DFT results

Sr2BiO2(AsO4) in Cmc21 by r²SCAN -> magnetic moment per atom 0.00 μB per atom
BaLu2ZnO5 in Immm by r2SCANh -> magnetic moment per atom 0.00 μB per atom